{"formula": "amorphous In-Ga-Zn oxide (In:Ga:Zn = 1:3:6)", "case": "Zn atom (neighbours O at 1.90 and 1.91 Å; H at 1.63 Å; nearest metal Ga at 2.69 Å; 1.55 Å from the defect) at an O vacancy holding one H (charge 0; as H on metal; the missing O was bonded to 1 Ga and 3 Zn; nearest metals Zn at 1.6 Å, Ga at 1.8 Å, Zn at 2.2 Å, Zn at 2.7 Å and Zn at 3.5 Å)", "xc": "HSE06 on r2SCAN geometries", "remark": "not checked against measurements; a learned potential made the glass; the isotropic part lacks core polarization; this form is never the stable one in HSE06", "isotropic ⁶⁷Zn hyperfine coupling constant [MHz]": 104, "⁶⁷Zn hyperfine coupling Axx (smallest-magnitude principal value) [MHz]": 90.0, "⁶⁷Zn hyperfine tensor eigenvalue of second-largest magnitude [MHz]": 94.0, "⁶⁷Zn HFC tensor principal value of greatest magnitude [MHz]": 127}
{"formula": "H₃PO₄-aided B-O hydrolysis step in the aqueous etching of borosilicate glass (cluster model B(OH)F-OSi(OH)₃)", "case": "3 additional explicit H₂O, etchant at 1 mol L⁻¹, associative reaction path", "xc": "ωB97M-V/C-PCM//B3LYP-D4", "remark": "this method missed its lab check; the change with temperature is unreliable; rough, as its top isn't a saddle", "log10 of the pseudo-first-order Eyring rate constant per bond in s⁻¹ at 80 °C and 1 mol/L etchant": 4.1, "log10 of the pseudo-first-order Eyring rate constant per bond in s⁻¹ at 160 °C and 1 mol/L etchant": 3.5}
{"formula": "4H-SiC", "sg": "P63mc", "case": "Ga on Si's site next to a vacancy of C, 4H polytype, charge 0, spin 1/2, on the hexagonal site of Si and the quasi-cubic site of C, about Cs symmetry, nucleus: Si with 3 C at 1.87 to 1.91 Å, 3.19 Å from the atom with the most spin, mean of 2 alike", "xc": "PBEsol on HSE06 geometries", "remark": "the isotropic part lacks core polarization", "²⁹Si isotropic hyperfine coupling constant [MHz]": -88.2, "²⁹Si dipolar hyperfine coupling T (A∥ = a_iso + 2T) [MHz]": -8.25}
{"formula": "Si", "case": "(Pt_Si + Liᵢ) complex, charge 0, spin 1/2, about C1 symmetry, nucleus: Si with 4 Si at 2.34 to 2.36 Å, 3.81 Å from the atom with the most spin", "xc": "r2SCAN on HSE06 geometries", "remark": "the ground state is unsure; the isotropic part lacks core polarization", "²⁹Si isotropic hyperfine coupling constant [MHz]": -31.2, "²⁹Si dipolar hyperfine coupling T (A∥ = a_iso + 2T) [MHz]": -4.24}
{"formula": "amorphous 2:3:1 indium-gallium-zinc oxide", "case": "In atom (bonded to 6 O; 2.51 Å from the defect) at an O vacancy (charge 0; the missing O was bonded to 3 In; nearest metals In at 1.8 Å, In at 2.0 Å, In at 2.5 Å, Zn at 3.4 Å and Ga at 3.5 Å)", "xc": "r2SCAN", "remark": "such values missed their lab check, which had only other elements; a learned potential made the glass", "C_Q (e²qQ/h) of ¹¹⁵In [MHz]": 210, "EFG tensor asymmetry": 0.26}
{"formula": "amorphous 1:1:2 indium-gallium-zinc oxide", "case": "O atom (bonded to 1 Ga and 2 Zn; 3.06 Å from the defect) at an O vacancy (charge +2; the missing O was bonded to 1 Ga and 3 Zn; nearest metals Zn at 2.2 Å, Zn at 2.3 Å, Zn at 2.3 Å, Ga at 2.7 Å and Zn at 3.2 Å)", "xc": "r2SCAN", "remark": "such values missed their lab check; a learned potential made the glass", "nuclear quadrupole coupling constant C_Q of ¹⁷O [MHz]": 4.59, "EFG tensor asymmetry": 0.29}
{"formula": "gas-phase abstraction SiH(N(CH3)2)3 + H → SiH(N(CH2)(CH3))(N(CH3)2)2 + H2", "xc": "transition-state theory with Eckart tunneling on r2SCAN-D4//ωB97X-D3(BJ)", "log10 rate constant (cm3 molecule-1 s-1, 100 °C, high-P limit)": -8.8, "log10 rate constant (cm3 molecule-1 s-1, 200 °C, high-P limit)": -8.9, "log10 rate constant (cm3 molecule-1 s-1, 300 °C, high-P limit)": -9.0, "log10 rate constant (cm3 molecule-1 s-1, 400 °C, high-P limit)": -9.1}
{"formula": "wurtzite GaN", "sg": "P63mc", "case": "Mn on Ga's site next to a vacancy of N, charge +1, spin 2, about Cs symmetry, nucleus: Ga with 4 N at 1.93 to 1.98 Å, 3.12 Å from the atom with the most spin, mean of 2 alike", "xc": "DD-PBE0 on HSE06 geometries", "⁶⁹Ga quadrupolar coupling constant CQ [MHz]": 12.4, "net unpaired spin inside the atomic Voronoi polyhedron [electrons]": 0.002}
{"formula": "CH₂CH₂I* → C₂H₄* + I* on Pt(111)", "xc": "rev-vdW-DF2", "d(C–I) at the transition state for the bond being cleaved [angstrom]": 2.59, "absolute value of the transition-state imaginary frequency, frozen slab [cm-1]": 143, "net QTAIM charge on the adsorbate in the transition state [e]": 0.32, "ZPE(TS) − ZPE(reactant state) [eV]": -0.04}
{"formula": "vapor-phase addition of SiH₄ to MoO₂(C5H7O2)2 to form Mo(SiH₃O)(C5H7O2)2(OH)", "case": "acac: acetylacetonate", "xc": "ωB97M-V//ωB97X-D3(BJ)", "remark": "not checked against measurements", "heat of reaction ΔH at 298 K [kJ/mol]": -154.3, "molar Gibbs energy change on reaction at 100 °C and a pressure of 1 bar [kJ/mol]": -108.0, "molar Gibbs energy change on reaction at 200 °C and a pressure of 1 bar [kJ/mol]": -94.8, "molar Gibbs energy change on reaction at 300 °C and a pressure of 1 bar [kJ/mol]": -81.8, "molar Gibbs energy change on reaction at 400 °C and a pressure of 1 bar [kJ/mol]": -68.9}
{"formula": "monoclinic ZrO₂", "sg": "No. 14", "case": "(N_O + Nb_Zr) complex, charge +1, spin 1/2, on the O site with 3 Zr at a mean 2.09 Å, about C1 symmetry, nucleus: Zr with 6 O at 2.06 to 2.25 Å and 1 N at 2.19 Å, 2.19 Å from the atom with the most spin", "xc": "r2SCAN on HSE06 geometries", "remark": "not checked against measurements; this charge is never the stable one", "e²qQ/h (⁹¹Zr) [MHz]": -24.9}
{"formula": "surface reaction HCN(ads) → CH(ads) + N(ads) on CoAl(110) (Al/Co termination, Al precoverage 14.3 nm⁻²)", "case": "0.91 nm² surface supercell", "xc": "optB88-vdW//rev-vdW-DF2", "remark": "the same calculation in rev-vdW-DF2 missed its lab check on clean surfaces' barriers", "activation energy from the adsorbed reactant [eV]": 0.87, "apparent activation barrier, referenced to the gas-phase reactant [eV]": -0.92, "transition-state energy relative to that on the clean surface, both referenced to the gas phase [eV]": -0.30}
{"formula": "interstitial H in a stack of amorphous Ta2O5 between TiN(001) electrodes with 5.2 more O per nm²", "case": "3.3 Å inside the electrode from interface 1, 8.6×10¹³ per cm²", "xc": "PBEsol", "remark": "one site in one model; only its sign was checked against measurements", "electron Schottky barrier shift (positive if the effective work function rises) [eV]": 0.00}
{"formula": "uncovered In₀.₅Ga₀.₅As (110) crystal face", "case": "etch step (*As)(*Br)GaBr2 → the surface without it + GaBr3(g) (GaBr3 leaving; once the site has reacted with 3 Br2), 1.46 nm² supercell", "xc": "r2SCAN+rVV10", "remark": "its k-points omit Γ, so the gap may be too wide; the alloy is an ordered stand-in", "calculated electronic gap of the starting thin slab model, counting surface states [eV]": 1.52, "calculated HOMO–LUMO gap of the thin slab after the step (including surface states, any gaseous product removed) [eV]": 1.51}
{"formula": "a single W adatom on Cu(100) with Mg in a quarter of its top layer", "xc": "transition-state theory on r2SCAN+rVV10", "remark": "not checked against measurements; a lower route may have been missed; the adatom is metastable, as it's lower once it enters or rearranges the surface; functionals disagree on its spin; the added element's arrangement is assumed", "single-path hopping rate in the most favourable direction at 25 °C [s⁻¹]": 0.33, "single-path hopping rate in the most favourable direction at 100 °C [s⁻¹]": 130, "single-path hopping rate in the most favourable direction at 250 °C [s⁻¹]": 120000, "single-path hopping rate in the most favourable direction at 400 °C [s⁻¹]": 5.4e+06}
{"formula": "near-interfacial Cl_i defect in an a-Al₂O₃/a-InGaZnO₄ stack", "case": "in a-InGaZnO₄, 0.9 Å from interface 1, bonded to 1 Ga + 1 Zn for q = +1 and 1 Ga + 1 Zn for q = -1", "xc": "TASK", "remark": "one site in one model; a metastable level in HSE06; the glass itself may hold the carrier; includes a wider rearrangement of the stack; involves a charge at which the stack's own anions bond to each other; the defect moves or rebonds away from this site; the same calculation in HSE06 missed its lab check", "trap energy ET − EV for the +1/0 transition, with respect to the a-InGaZnO₄ valence band [eV]": 0.43}
{"formula": "near-interface As dangling bond back-bonded to one Al, one Ga and one In in Al₂O₃/As-terminated In₀.₅Ga₀.₅As(001)", "case": "1.1 Å into the In0.5Ga0.5As from interface 1, the upper As-terminated (001) face of In0.5Ga0.5As against Al2O3, total charge 0, reaction: As-H + H′2 → As-H′ + HH′", "xc": "HSE06", "remark": "one path at one site in one model; an end point may not be fully relaxed; not checked against measurements", "initial-state energy relative to the isolated neutral passivated site and gas-phase H₂ [eV]": 0.56, "product-state energy referenced to the isolated neutral passivated defect and gaseous H₂ [eV]": 0.56}
{"formula": "germanium dangling bond with two O back-bonds and one Ge back-bond near the GeO₂/Ge(001) interface (model no. 2)", "case": "1.1 Å into the amorphous GeO2 from interface 1, total charge 0, reaction: Ge-H + H2O → Ge-OH + H2", "xc": "r2SCAN + transition-state theory with a kT/h prefactor", "remark": "one path at one site in one model; an end point may not be fully relaxed; not checked against measurements", "log10(k_forward [s⁻¹]), ZPE included, at 125 °C": -5.1, "log10(k_forward [s⁻¹]), ZPE included, at 400 °C": 2.5, "zero-point-corrected log10 of the reverse reaction rate in s⁻¹ at 125 °C": -2.2, "zero-point-corrected log10 of the reverse reaction rate in s⁻¹ at 400 °C": 4.2}
{"formula": "rock salt-type GaN:Mg,Ge (25% Mg, 25% Ge, relative to all cations)", "case": "zero external stress, random alloy modelled by one Ga₂₄Mg₁₂Ge₁₂N₄₈ SQS", "xc": "r2SCAN", "remark": "not checked against measurements", "a-axis lattice parameter [angstrom]": 4.232}
{"formula": "HF-induced Si–Si bond scission in the silicon model cluster Si(SiH₃)(OH)₂–SiH₃ in the aqueous phase", "case": "6 additional explicit H₂O, etchant at 1 mol L⁻¹, associative reaction path", "xc": "r2SCAN-D4/SMD//B3LYP-D4", "remark": "this method missed its lab check; the change with temperature is unreliable; rough, as its top isn't a saddle", "log10 of the pseudo-first-order Eyring rate constant per bond in s⁻¹ at 80 °C and 1 mol/L etchant": 1.8}
{"formula": "the reaction SiH3SiH2* → SiH3* + SiH2* on Si-terminated Mo3Si(110) precovered with 4.4 Cl per nm²", "case": "1.35 nm² cell", "xc": "rev-vdW-DF2", "remark": "this method missed its lab check on clean surfaces' barriers; the layer rearranges into a higher form than its reference, and a lower one may exist; an adsorbate has partly split; an adsorbed state may be short-lived", "activation energy from the adsorbed reactant [eV]": 0.33}
{"formula": "bare (110)-oriented molybdenum surface", "case": "C atom (in C10H9Ni; bonded to 2 C, and to 3 Mo of the surface) of reacted NiCp2 (split into C10H9Ni (on Mo) and H (on Mo)), θ = 0.89 nm⁻²", "xc": "r2SCAN+rVV10", "remark": "other products may be lower", "C-C bond length (min) [angstrom]": 1.43, "C-C bond length (max) [angstrom]": 1.53, "shortest C–Mo bond length to the surface [angstrom]": 2.20, "longest adsorbate–surface C–Mo bond [angstrom]": 2.39, "height along the surface normal, measured from the adsorbate-free slab's topmost heavy atom [angstrom]": 1.7}
{"formula": "bare (111) slab of bixbyite-phase Y₂O₃", "case": "O atom (in C2H5O; bonded to C, and to 2 Y of the surface) of reacted EtOH (split into C2H5O (on Y) and H (on O)), θ = 0.52 nm⁻²", "xc": "r2SCAN+rVV10", "remark": "other products may be lower", "interatomic distance between bonded O and C atoms [angstrom]": 1.41, "shortest O–Y bond length to the surface [angstrom]": 2.40, "longest adsorbate–surface O–Y bond [angstrom]": 2.43, "height along the surface normal, measured from the adsorbate-free slab's topmost heavy atom [angstrom]": 0.4}
{"formula": "amorphous 1:3:2 indium-gallium-zinc oxide", "case": "Ga atom (neighbours O at 1.86, 1.87 and 1.89 Å; H at 1.53 Å; nearest metal Zn at 2.86 Å; 1.53 Å from the defect) at an O vacancy holding one H (charge -1; as H on metal; the missing O was bonded to 2 Ga and 1 Zn; nearest metals Ga at 1.6 Å, Zn at 1.7 Å, Ga at 1.9 Å, Ga at 2.9 Å and Zn at 3.4 Å)", "xc": "HSE06 ΔSCF on r2SCAN geometries", "remark": "not checked against measurements; a learned potential made the glass; it may ionize in a larger cell; metals trap two of the electrons, and in HSE06 such forms are almost never as stable as charge +1; without the cell's charged background, about 0.2 eV higher per unit of positive charge", "Ga 2p XPS binding energy shift vs. the mean over Ga atoms in the defect-free film [eV]": -0.33}